First-principles data

trigonal Ni25Si9 (P-3, No. 147) by DFT-r2SCAN → mean energy of a set of vacancies 0.62 eV
In16SnSe8S15 (Cm) by HSEsol → computed least direct gap 1.78 eV, computed band gap with spin-orbit coupling 1.68 eV, density 4.26 g/cm³, energy above competing phases 96 meV/atom
Ga2CrTe4 (P-3m1) by r2SCAN+rVV10 → density 5.65 g/cm³, energy above competing phases 43 meV/atom, cohesive energy 3.21 eV/atom, states at Fermi level 0.35 per eV per atom
rhombohedral Sm2SnSb (R-3m, No. 166), (10-14) face by DFT-r2SCAN → surface energy 0.66 J/m2
orthorhombic SmZrO2N (Pmn21, No. 31) by DFT-r2SCAN → volume 13.5 Å³/atom
tetragonal RbK2Tl2In2I7 (I4/mmm, No. 139) by DFT-HSE06 → volume 45.6 Å³/atom
cubic YBi2Mn3O11 (Pn-3, No. 201) by DFT-r2SCAN → volume 10.9 Å³/atom
rhombohedral TlBiS2 (R-3m, No. 166), (0001) face by DFT-r2SCAN → ionization energy 4.42 eV
monoclinic B14As3P11 (C2, No. 5) by HSE06 with spin-orbit coupling → excess of the least direct gap over the band gap by HSE06 with spin-orbit coupling 0.16 eV, narrowing of HSE06's band gap by spin-orbit coupling 0.03 eV
Be3N2 (Ia-3) by DFT-r2SCAN → density 2.74 g/cm³, energy above competing phases -1212 meV/atom, cohesive energy 5.41 eV/atom; vs experimental value: density 2.71 g/cm³ (printed as specific gravity)
Be3Al2Si6O18 (P6/mcc) by DFT-r2SCAN → shear modulus 79 GPa, Young's modulus 208 GPa; vs experimental value: shear modulus 79.2 GPa (beryl, 298 K, isotropic average)
orthorhombic Fe2PN3 (Cmc21, No. 36) by DFT-r2SCAN → bulk modulus 181 GPa
cubic Ir7Si17 (Fm-3m, No. 225) by DFT-r2SCAN → energy of formation -0.44 eV/atom
orthorhombic AlGeAsO6 (Pmn21, No. 31) by r2SCAN+rVV10 → bulk modulus 220 GPa
cubic K2RuH6 (Fm-3m, No. 225) by r2SCAN+rVV10 (remark: the magnetic order is undecided) → largest atomic moment 1.05 μB, magnetisation 0.00 T, lead of parallel spins over the best other order 0.0 meV per magnetic atom
Ag2SiTe2Se (Cmc21) by HSE06+D3 → computed least direct gap 1.64 eV, computed band gap with spin-orbit coupling 1.21 eV, density 5.94 g/cm³, energy above competing phases 78 meV/atom